RPBE run on grain boundary diffusion of Au along the Σ5 (310)[001] symmetric tilt grain boundary in fcc Rh (remark: the same calculation in r2SCAN missed its lab check; may depend on the cell's width) finished: activation energy including any defect formation (along [001]) = 1.78 eV, activation energy including any defect formation (along [1-30]) = 1.95 eV, activation energy in the easiest direction minus the bulk's = -1.42 eV, activation energy in the easiest direction minus the bulk's, plus the segregation energy = -2.01 eV